At the r2SCAN level, monoclinic Ga2AlSbAs2 (space group Cm) ((001) biaxial strain, ε = +1%) shows a computed smallest direct gap of 0.955 eV.
According to PBE, MgZn2O3 (space group C222) has a volumetric mass density of 4.566 g/cm^3, a mean nearest-neighbour distance of 1.991 Å, a lattice parameter along the a axis of 4.627 Å, a b-axis length of 13.88 Å and a unit-cell parameter c of 4.600 Å.
According to GLLB-SC, tetragonal RuGa3 (space group P42/mnm) has a directionally averaged hole effective mass (harmonic mean) of 0.275 m_0.
According to LDA, orthorhombic CoWP (space group Pnma) (+2.4% shear, axes [010] and [001]) has a density of states N(E) averaged over approximately E_F ± 0.4 eV of 0.610 states/eV per atom.